| crystal | symmetry | system | functional | remark | result |
|---|---|---|---|---|---|
| the gas-phase protolysis VOCl3 + HCOOH → VO(HCOO)Cl2 + HCl | - | - | ωB97X-D3(BJ) | - | length of the reacting V–Cl bond in the first reactant 2.12 angstrom; first-reactant Mayer bond order for the V–Cl bond that undergoes reaction 1.12; Hirshfeld atomic charge on vanadium in reactant 1 0.45 e; bond distance d(H–O) (reactant 2, reacting bond) 0.97 angstrom; H–O Mayer bond order in the second reactant (reacting bond) 0.95 |
| gas-phase dissociative electron attachment e⁻ + NbF5(NCMe) → NbF4(NCMe) + F⁻ | - | NCMe: acetonitrile | ωB97M-V//ωB97X-D3(BJ) | not checked against measurements | minimum energy thermochemically required for the reaction at 0 K 1.91 eV |
| vacancy-compensated Eu-doped Pca2₁ ZrO2, Eu on 6.25% of cation sites and vacancies on 1.56% of O sites | - | cell relaxed to zero stress, single Zr30Eu2O63 SQS, all units switched together through Pbcm, oxygen penetrating the cation planes | PBEsol | not checked against measurements | polarisation switching barrier 146.9 meV per formula unit; end-point energy difference of the switching path (final minus initial) at fixed dopant arrangement 16.0 meV per formula unit; Psp (half the switching charge along c) 67.5 μC cm⁻² |
| diamond (carbon) | - | substitutional barium (Ba_C), -2 charge state, 1 × 10²⁰ defects per cm³, excluding phonon scattering by free carriers | r2SCAN + T-matrix and Boltzmann transport | this method missed its lab check on dopants that give free carriers | phonon thermal conductivity at 300 K with the defect's mass mismatch but unchanged force constants 513 W/m-K; lattice thermal conductivity at 300 K with defect scattering from force-constant changes only 562 W/m-K |
| amorphous InGaZnO4 surface with OH at an areal density of 6.9 nm⁻² | - | C atom (in C2H5Ga; bonded to 3 H and C) of the adsorbed product of the step O-H* + O-GaEt2* → (O)2GaEt* + C2H6 (earlier: GaEt3 binds at O-H and loses Et as C2H6), surface concentration Γ = 0.86 nm⁻² | r2SCAN+rVV10 | one small patch, and a learned potential made the glass; the surface is metastable, as it has a lower form; the product may have lower forms | internuclear distance of the carbon-hydrogen bond 1.09 angstrom; bonded C–C distance 1.53 angstrom; height along the surface normal, measured from the adsorbate-free slab's topmost heavy atom 1.2 angstrom |
| N_O with added H near the a-HfO2/a-InGa3Zn2O8 interface | - | distance from interface 1 into the amorphous InGa3Zn2O8: 0.6 Å | HSE06 | one site in one model; the passivant doesn't stay bonded at the defect | net spin moment, q = +6 0.00 μ_B |
| clean Ru(0001) | - | band of the C-C stretch of CH bonded to two C and Ru (mixed with the bend of CH bonded to two C and Ru; the 4th highest in wavenumber of 4 such; one mode per cell) at the reacting site after the step C5H5* → C5H4* + H* (earlier: Cp is adsorbed alone), 1.0 nm² surface cell | r2SCAN+rVV10 | such values missed their lab check in r2SCAN+rVV10; the product may have lower forms | harmonic vibrational frequency 945 1/cm |
| CoSi2 | Fm-3m | P trapped at a vacancy of Si, P next to 4 Co and 6 Si, including the vacancy's formation, P taken from P2 gas, removed Si referred to the pure element | r2SCAN | not checked against measurements | dissolution energy neglecting zero-point vibrations -0.95 eV; E_sol (with ZPE) -0.92 eV |
| solid Mn(C5H5)(C3F4)(CO)2 (C3F4 has SMILES FC(F)=C=C(F)F) | - | molecular crystal, space group P-1, 2 formula units per primitive cell | PBE0-D4//rev-vdW-DF2 | the same calculation in rev-vdW-DF2 missed its lab check on differences between like compounds | ΔE_sub (static, no vibrations) 82.6 kJ mol⁻¹; heat of sublimation at 298 K 77.2 kJ mol⁻¹; D4 dispersion correction to the static sublimation energy 80.7 kJ mol⁻¹ |
| otherwise H-covered Ge(110) | - | reaction SbCl3(g) → SbCl2* + Cl* (dissociative adsorption) at two bonded surface atoms (bare Ge and bare Ge), 1.36 nm² cell | r2SCAN+rVV10 | this method missed its lab check on barriers; no saddle was found; the barrier from the intact adsorbed state is unknown | activation barrier from the start of the path 0.00 eV |
| c-indium sesquioxide | - | substitutional zinc on the indium site (Zn_In), 6-fold O-coordinated In site, mean distance 2.19 Å, total magnetic moment 1 μB for q = 0 and 0 μB for q = -1, metastable configuration for q = 0 | HSE06 | the same atoms are lower as another defect; such energies were too low in their lab check | vertical emission energy for radiative capture of an electron by the defect in charge state 0 0.70 eV; vertical excitation energy from the defect level to the CBM, initial charge state -1 2.37 eV |
| additional cobalt atom in the amorphous Hf2Si2O5N2 matrix | - | EF = (E_VBM + E_CBM)/2 | HSE06 on r2SCAN geometries | not checked against measurements; a learned potential made the glass | charge state with the lowest formation energy 2 e |
| conversion of Al(N(CH3)2)3* and RuF5* into Al(N(CH3)2)3F* and RuF4* on aluminum/ruthenium-terminated RuAl(110) | - | - | harmonic transition-state theory on optB88-vdW//rev-vdW-DF2 | the same calculation in rev-vdW-DF2 missed its lab check on barriers; the barrier may be far too high, as the top wasn't joined to the reactant; no saddle, as the path falls straight to the products; further bonds break past the saddle | common logarithm of the rate constant of the forward reaction in s⁻¹ per site, at 200 °C and unit coverages 10.0; common logarithm of the rate constant of the forward reaction in s⁻¹ per site, at 300 °C and unit coverages 10.6; common logarithm of the rate constant of the forward reaction in s⁻¹ per site, at 400 °C and unit coverages 11.0; log10 of the reverse rate constant in s⁻¹ at 300 °C, per site at unit coverages -1.6 |
| gaseous NiOF | - | name: fluorooxonickel | binary-encounter-Bethe (BEB) theory on Hartree-Fock orbitals with an ωB97M-V threshold | not checked against measurements; its ionization threshold is unsure | electron-impact ionisation rate coefficient for Maxwellian electrons at kT = 2 eV 2.8e-17 m³/s; electron-impact ionisation rate coefficient for Maxwellian electrons at kT = 3 eV 3.4e-16 m³/s |
| CH2OH on Si-terminated HfSi(210) (b < c < a setting) | - | - | rev-vdW-DF2 | this method missed its lab check | formation energy E_f with respect to gaseous CH4, H2O and H2 0.96 eV |
| m-hafnium dioxide | - | hydrogen in an interstitial position paired with substitutional tungsten on the hafnium site (H_i–W_Hf), total spin moment of 1 μB in the +2 charge state and 2 μB in the +1 charge state, with a metastable structure in the +1 charge state | HISS | the pair isn't bound at some charges; such barriers missed their lab check, and real ones can be far lower | classical e⁻ capture barrier (CCD curve crossing, q_initial = +2) 0.76 eV; Marcus-theory energy barrier to electron capture, initial charge +2 0.78 eV |
| HfO2:Y,Mo (12.5 and 6.25 cat%, respectively) in the monoclinic P21/c phase | - | σ = 0, single SQS configuration, Hf26Y4Mo2O64 | HSE06 on r2SCAN+rVV10 geometries | not checked against measurements | calculated energy gap (counting any defect levels) 2.94 eV |
| gallium antimonide | F-43m | under [111] uniaxial compressive stress | PBEsol | past the first instability in r2SCAN | σ_true (compression positive) at compressive strain ε = 15% 11.6 GPa; σ_true (compression positive) at compressive strain ε = 16% 11.9 GPa; σ_true (compression positive) at compressive strain ε = 18% 11.5 GPa |
| an Al vacancy near the interface of pseudomorphic Al0.5Ga0.5N on GaN(0001) | - | 6.0 Å into the Al0.5Ga0.5N from interface 2, the N face, (000-1), of GaN against Al0.5Ga0.5N, at a site bonded to 4 N | HISS | one site in one model; the defect moves or rebonds away from this site; includes a wider rearrangement of the stack; not converged with the cell's size; the same calculation in HSE06 missed its lab check | U_eff (q = +3) 0.93 eV |
| amorphous 2:3:1 indium-gallium-zinc oxide | - | O atom (neighbours Ga at 1.84 Å (which has 4 O), Ga at 2.06 Å (5 O), In at 2.38 Å (6 O), In at 2.45 Å (6 O); 2.3 Å from the defect) at an O vacancy with one H 5.5 Å away (charge +1; as H on metal; the missing O was bonded to 1 In and 2 Ga; the metals nearest to the vacant site are Ga at 1.8 Å, Ga at 2.1 Å, In at 2.3 Å, Ga at 2.8 Å and Ga at 3.3 Å) | HSE06 on r2SCAN geometries | such values missed their lab check; a learned potential made the glass | C_Q (e²qQ/h) of ¹⁷O -3.48 MHz; ηQ 0.38 |
| a-Ni54Al36O10 | - | melted and then quenched | PBEsol | its elements have begun to separate, so it may depend on the cell's size; a learned potential made the glass | mass per unit volume 6.12 g/cm^3 |
| niobium-doped β-Ga2O3 (C2/m) at a doping level of 6.3×10²⁰ cm⁻³ (1.67% of the gallium sites) | - | periodic supercell, dopant charge state q = 0, site next to 6 O, undoped r2SCAN cell parameters, site point group m, SOC not included | r2SCAN | the same calculation in HSE06 missed its lab check; the band is ill-defined, so it's taken as rigid; dopant states pin the Fermi level, so the carrier count is an estimate | Fermi level position above the VBM 3.782 eV; increase in the optical absorption threshold energy 0.823 eV |
| α-cristobalite SiO2(101) with 4.9 single silanols per nm² | - | band of the symmetric C-H stretch of CH3 bonded to O (3 modes per cell) at the reacting site after the step Hf-O-H* + Ti(OMe)4 → Hf-O-Ti(OMe)3* + MeOH (earlier: HfCl4 binds at O-H and loses Cl as HCl, then H2O replaces the grafted group's Cl with OH, releasing HCl (three times)), 1.6 nm² cell | PBEsol | such values missed their lab check in r2SCAN+rVV10; the product may have lower forms | intensity-weighted harmonic frequency ΣI_iω_i/ΣI_i 2918 1/cm |
| β-Si3N4 | P63/m | P on Si's site, with the pure elements as reservoirs | HSE06 | an unsure finite-size correction; not checked against measurements | formation energy at the VBM for charge state -5 29.54 eV |